First-principles data

[r²SCAN+rVV10] unsupported slab model of β-Ga2O3(100) built from 6 cation layers of the C2/m crystal, indexed on a 12.2 × 3.0 × 5.8 Å cell, 2×1 cell, bare, doped with 1 Sn for Ga and 1 N for O per 35 Å² cell, dopants in the middle layers (remark: not checked against measurements): solution energy (taking up rutile SnO2 and NH3 and giving off β-Ga2O3 and H2O) = 1.956 eV per Sn, absolute change on doping in the vacuum-level difference between the two faces = 0.17 eV
[RPBE//rev-vdW-DF2] the reaction SiH3F* → SiH2F* + H* on Ni/Si-terminated NiSi(010) (axes b < a < c) (remark: the barrier may be too low, as DFT didn't follow the whole path): reaction barrier measured from the adsorbed reactant = 0.17 eV, transition-state level on the energy profile, with the gas-phase reactant as zero = -0.13 eV
[LDA] Y-doped BaTiO3 perovskite with 1 Y on Ti sites and 1 interstitial hydrogen per 8 f.u., minimum-energy configuration among those sampled, fully optimized, P1 symmetry, a ≤ b ≤ c in pseudocubic notation (remark: the same calculation in r2SCAN+rVV10 missed its lab check; the cell is polar, so this may be a frozen ferroelectric's response): frequency of the soft mode polarized along a = 116 1/cm, polar soft-mode frequency ωSM along b = 143 1/cm, frequency of the soft mode polarized along c = 159 1/cm, fractional soft-mode contribution to ε_ion along a = 0.42, fraction of the b-axis ionic permittivity due to the soft mode = 0.13, Δε_soft/ε_ion along c = 0.24
[rev-vdW-DF2] reaction Ni(Me-amd)* → Ni* + Me-amd* on Si-terminated NiSi2(111) precovered with 5.2 Cl per nm², 1.15 nm² cell, Me-amd: N,N'-dimethylacetamidinate (remark: this method missed its lab check on clean surfaces' barriers): reaction barrier measured from the adsorbed reactant = 1.54 eV, reverse activation barrier from the separately adsorbed products = 1.63 eV
[one-shot HSE06 on r²SCAN+rVV10 orbitals and geometries] a Wulff-shaped particle of α-PbO2-type (Pbcn) GeO2, with water at a chemical potential of -1.0 eV from a free molecule's energy at 0 K, from bulk and surface energies alone (remark: the same calculation in r2SCAN+rVV10 missed its lab check; rough under about 2 nm): equivalent sphere diameter below which it is more stable than the rutile (P42/mnm) phase (at that phase's density) = 1.7 nm
[r2SCAN] Cl-on-Co substitutional defect at the Σ9 (221)/[1-10] symmetric tilt GB in CoSi2 (fluorite structure), substituted for the most compressed Co atom, one solute atom per 1.27 nm² of grain boundary (remark: not checked against measurements): segregation energy E_seg (zero: solute substituting in bulk CoSi2, negative: bound) = 0.61 eV
[r²SCAN+rVV10] cation-codoped polar orthorhombic HfO2 containing Y (6.25% of cation sites) and Nb (6.25% of cation sites), (001)-oriented film at 0% biaxial strain, single Hf28Y2Nb2O64 special quasirandom structure: effective coordination of Hf atoms = 6.8, average bond length of Hf = 2.132 Å
[r2SCAN] underdense amorphous InGaZnO4 of density 5.24 g/cm³, In atom (with a share of the trapped electrons; neighbours O at 2.10, 2.20, 2.25 and 2.63 Å; nearest metal In at 2.83 Å; 4.36 Å from the defect) at interstitial H (charge -1; as a hydroxyl; nearest metals Zn at 2.5 Å, Zn at 2.6 Å, In at 2.8 Å, Ga at 2.9 Å and Zn at 3.1 Å) (remark: a learned potential made the glass; the structure isn't a minimum in HSE06; metals trap two of the electrons, and in HSE06 such forms are almost never as stable as charge +1): defect-induced increase in the s-electron population of the atom's sphere = 0.20
[TASK] As vacancy with added F near the Al2O3/As-terminated In0.5Ga0.5As(001) interface, d = 1.1 Å into In0.5Ga0.5As, interface 1: upper As-term. In0.5Ga0.5As(001)/Al2O3 (remark: one site in one model; a metastable level in HSE06; the same calculation in HSE06 missed its lab check): Et − Ev (+2/+1), In0.5Ga0.5As = 0.57 eV, Et − Ev (+1/0), In0.5Ga0.5As = 0.18 eV
[HSE06 on r²SCAN geometries] a-InZnO (In:Zn = 1:1), O atom (bonded to 1 In and 2 Zn; to 2 In and 2 Zn without the defect; 2.67 Å from the defect) at an O vacancy holding two H (charge 0; as two H on metals; the missing O was bonded to 3 In and 1 Zn; nearest metals Zn at 1.9 Å, In at 2.1 Å, In at 2.2 Å, In at 2.8 Å and In at 3.0 Å) (remark: such values missed their lab check; a learned potential made the glass): ¹⁷O NMR quadrupolar coupling parameter C_Q = 5.37 MHz
[DD-r²SCAN] sphalerite (ZnS), Na_Zn–Na_Zn center, most favourable atomic arrangement for each defect charge (remark: not checked against measurements): P_min (q = 0), lowest principal value of the elastic dipole tensor Pij (P > 0 for expansion) = 3.4 eV, second-largest principal component of the elastic dipole tensor for charge state 0 (positive if the defect expands the lattice) = 13.7 eV, maximum eigenvalue of the elastic dipole tensor Pij for q = 0 (positive = expansive) = 15.0 eV
[harmonic transition-state theory on rev-vdW-DF2] reaction Ru(C2H5)Cp(CO)2* → Ru(CH3CH)Cp(CO)2* + H* on Ru(0001) precovered with 10.1 O per nm², supercell area of 1.59 nm² (remark: this method missed its lab check on clean surfaces' barriers; the barrier may be too high, as the path starts above the reactants' lowest state; may be too fast, as any rise to the separated fragments isn't counted): log10 kf(200 °C) in s⁻¹ = 0.5, log10 kf(300 °C) in s⁻¹ = 2.6, log10 kf(400 °C) in s⁻¹ = 4.1